## Pt3Fe2Ni5 (P4/mmm)
DFT-PBEsol results
density of electronic states g(E) within roughly 0.2 eV on either side of the Fermi level: 1.162 states/eV per atom
degree of spin polarisation around EF: -29.53 %
highest spin magnetic moment among all atomic sites: 2.847 μB

## ordered Ge0.25Si0.75C (R3m), under 5 GPa
DFT-PBEsol results
remark: doubtful: the k-mesh, or the interpolation on it, may be too coarse
density of electronic states g(E) within roughly 0.2 eV on either side of the Fermi level: 0.090 states/eV per atom

## TiMoN2 (P-6m2), +2% (0001) biaxial strain
DFT-PBEsol results
density of electronic states g(E) within roughly 0.2 eV on either side of the Fermi level: 0.389 states/eV per atom
average band velocity magnitude at EF: 1.963 10⁵ m/s
E_strain: 17.51 meV per atom
⟨σ∥⟩ (tension positive): 14.04 GPa

## Sr2MgReS6 (Fm-3m), I4/mmm starting geometry
DFT-r2SCAN results
density of electronic states g(E) within roughly 0.2 eV on either side of the Fermi level: 0.604 states/eV per atom
relative energy E_rel (reference: Fm-3m structure): 0.00 meV per atom

## Cd5Sn (R32), +2% biaxial strain in the (0001) plane
DFT-PBEsol results
density of electronic states g(E) within roughly 0.2 eV on either side of the Fermi level: 0.420 states/eV per atom
⟨σ∥⟩ (tension positive): 1.689 GPa

## TlPb2 (P6/mmm)
DFT-PBE results
density of electronic states g(E) within roughly 0.2 eV on either side of the Fermi level: 0.543 states/eV per atom

## ordered Hf1.5Ti0.5N (Amm2), +2.4% uniaxial deformation along [001]
DFT-PBE results
density of electronic states g(E) within roughly 0.2 eV on either side of the Fermi level: 0.443 states/eV per atom
E_strain: 7.535 meV per atom
applied uniaxial stress (σ > 0 for tension): 6.619 GPa

## TaTiC2 (P63mc), at 5 GPa
DFT-PBEsol results
density of electronic states g(E) within roughly 0.2 eV on either side of the Fermi level: 0.500 states/eV per atom

## B2 ScAg (Pm-3m)
DFT-r2SCAN results
density of electronic states g(E) within roughly 0.2 eV on either side of the Fermi level: 0.709 states/eV per atom
average band velocity magnitude at EF: 5.276 10⁵ m/s

## K2ReF4Cl2 (P4/mmm)
DFT (LDA) results
remark: doubtful
density of electronic states g(E) within roughly 0.2 eV on either side of the Fermi level: 0.424 states/eV per atom

## NbWMoS6 (Cm), +2% biaxial strain in the (100) plane, other dimensions held
PBE+D3(BJ) results
density of electronic states g(E) within roughly 0.2 eV on either side of the Fermi level: 0.315 states/eV per atom
E_strain: 7.974 meV per atom
⟨σ∥⟩ (tension positive): 3.770 GPa

## Ge2SbGaTe5 (P3m1), +1.2% biaxial strain in the (0001) plane
rev-vdW-DF2 results
remark: doubtful
density of electronic states g(E) within roughly 0.2 eV on either side of the Fermi level: 0.267 states/eV per atom

## Rb2Sn2H5Br (P4/mmm), under 4 GPa
revPBE results
remark: doubtful
density of electronic states g(E) within roughly 0.2 eV on either side of the Fermi level: 0.071 states/eV per atom

## MnFePt6 (P4/mmm)
revTPSS results
remark: doubtful
density of electronic states g(E) within roughly 0.2 eV on either side of the Fermi level: 0.734 states/eV per atom

## Th2SbN2 (I4/mmm), -3% (001) biaxial strain
DFT-PBEsol results
density of electronic states g(E) within roughly 0.2 eV on either side of the Fermi level: 0.183 states/eV per atom
E_strain: 24.49 meV per atom
⟨σ∥⟩ (tension positive): -6.116 GPa

## BiRuTi2O6 (R3)
DFT-PBE results
density of electronic states g(E) within roughly 0.2 eV on either side of the Fermi level: 0.362 states/eV per atom